Computed values

Formula	System	Method	Remark	Quadrupole coupling C_Q of ¹⁷O [MHz]
a-InGaZnO₄ (cooling rate 270 K/ps)	O atom (bonded to 3 In and 1 Zn; 2.94 Å from the defect) at an O vacancy holding one H (charge -1; as H on metal; the missing O was bonded to 2 In and 2 Zn; nearest metals Zn at 1.9 Å, In at 2.0 Å, In at 2.5 Å, Zn at 2.8 Å and In at 3.5 Å)	HSE06 on r2SCAN geometries	such values missed their lab check; a learned potential made the glass; metals trap two of the electrons, and in HSE06 such forms are almost never as stable as charge +1; includes a lasting rearrangement of the glass	-1.31